DFT results

At the MS0 level, ordered In0.25Ga0.625Al0.125P (space group P3m1) shows an electron band mass of 0.20 mₑ.
According to r2SCAN+D3(BJ)-ATM, LaPtSbO6 (space group P312) (remark: doubtful) has an electron band mass of 2.84 mₑ.
At the r2SCAN level, SrGe4O9 (space group C2) shows an electron band mass of 0.35 mₑ.
At the TASK level, AlB2PAs2 (space group Imm2) shows an electron band mass of 0.35 mₑ.
According to LDA, Al2GaB2P5 (space group Cm) (remark: doubtful: the gap is so narrow that the bands may be inverted) has an electron band mass of 0.32 mₑ.
According to PBEsol, RbTaOI4 (space group C2) (remark: doubtful) has an electron band mass of 1.19 mₑ.
At the r2SCAN+rVV10 level, YSO (space group Cmce) (remark: doubtful) shows an electron band mass of 0.53 mₑ.
At the PBEsol level, ordered NaAgBr1.5I0.5 (space group C2) shows an electron band mass of 0.31 mₑ.